First-principles data

Within HSE06, a tantalum dopant on a gallium site in cubic gallium antimonide (3.7% Ta-doped) is found to have a net spin moment of the cell of 2 μB and a largest spin moment on one atom of 1.189 μB.
A germanium dopant on an oxygen site in nickel(II) oxide (space group R-3m) (substitution level 1/32) was studied in HSE06+SOC, where its net spin moment of the cell equals 0.001 μB, its largest spin moment on one atom equals 1.614 μB and its largest orbital moment on one atom, in size equals 0.176 μB.